Crystal & Symmetry & System & Functional & Remark & Result & lab value \\
\hline
AsCdNTh & R-3m, rhombohedral & -1.5% uniaxial strain along [11-20] & SevenNet-0+D3(BJ) (machine-learned potential) & - & lowest optical phonon at the zone centre (negative if imaginary) 55.61 cm⁻¹ & - \\
magnesium selenide & P42/mnm, tetragonal & - & DFT-HSE06 & - & calculated band gap 3.63 eV & MgSe (zinc blende, F-43m): band gap = 4.05 eV (300 K) \\
As2NiPdZn2 & P-4m2, tetragonal & -0.75% uniaxial strain along [100] & DFT-HSE06 & - & calculated band gap 0.00 eV & - \\
L10 PtV & - & +1% biaxial strain in the (001) plane & WC & without LO-TO splitting & highest zone-center phonon 218 cm⁻¹ & - \\
Co2Ge2Y & I4/mmm, tetragonal & - & DFT-PBEsol & - & resistivity from phonons at 300 K (in the basal plane) 23.07 μΩ cm; resistivity from phonons at 300 K (along c) 10.99 μΩ cm; electron-phonon coupling constant λ 0.203; electrons' mean free path at 300 K 9.009 nm & - \\
AsLaRu2Si & I4mm, tetragonal & - & DFT-PBEsol & without LO-TO splitting & highest zone-center phonon 378 cm⁻¹ & - \\
AlMoNiTi & F-43m, cubic & - & DFT-r2SCAN & doubtful & electron-phonon coupling constant λ 0.999; electrons' mean free path at 300 K 1.365 nm & - \\
H5IrSr2 & I4mm, tetragonal & +3.6% uniaxial strain along [001], other dimensions held & PBEsol+D3(BJ) & - & lowest optical phonon at the zone centre (negative if imaginary) 115.1 cm⁻¹ & - \\